{"formula": "Nb2MoO6(SO4)2", "sg": "P-1, No. 2", "xc": "HSE", "computed least direct gap [eV]": 3.35, "computed band gap with spin-orbit coupling [eV]": 3.33}
{"formula": "(103)-oriented PtIr2O6 surface", "sg": "P4_2/mnm, No. 136", "xc": "r²SCAN", "surface energy [J/m2]": 1.80}
{"formula": "La12BiMg3Al5Se27", "sg": "P1, No. 1", "case": "neutral Se-site vacancy (V_Se), under selenium-rich conditions", "xc": "r²SCAN", "formation energy [eV]": 3.46}
{"formula": "Fe4Ni3Pt2", "sg": "I4/mmm, No. 139", "xc": "r²SCAN", "remark": "the magnetic order is undecided", "magnetic moment [μB/atom]": 1.64}
{"formula": "MgHf2N3", "sg": "P-3m1, No. 164", "xc": "r²SCAN", "bulk modulus [GPa]": 220}
{"formula": "Bi2Rh2O7", "sg": "Fd-3m", "xc": "SCAN", "remark": "the magnetic order is undecided", "magnetic moment [μB/atom]": 0.04}
{"formula": "Tl2Al(BO3)3", "sg": "C2/c, No. 15", "xc": "r2SCAN+rVV10", "volume [Å³/atom]": 10.0}
{"formula": "RbBa3Ir6O19", "sg": "P-3m1, No. 164", "xc": "r²SCAN", "volume [Å³/atom]": 14.3}
{"formula": "(110)-oriented Mg2SnGeP4 surface", "sg": "Pc, No. 7", "xc": "r2SCAN+rVV10", "remark": "may be polar", "surface energy [J/m2]": 0.89}
{"formula": "WTeS", "sg": "Cmc2_1, No. 36", "xc": "r2SCAN+rVV10", "density [g/cm³]": 8.72, "energy above competing phases [meV/atom]": 30, "cohesive energy [eV/atom]": 5.12}
{"formula": "(11-20)-oriented BaTaF6 surface", "sg": "R-3, No. 148", "case": "slab: large", "xc": "the study of adsorption in HSE06+D4 (starting from r2SCAN's structures)", "adsorption energy of H by HSE06+D4 [eV]": -0.35}
{"formula": "V14Ge7C8", "sg": "P-6m2, No. 187", "xc": "r²SCAN", "formation energy [eV/atom]": -0.51}